DFT results

According to DFT-HSE06, CrMo2N2Si (space group P4mm) has a computed band gap of 0.00 eV.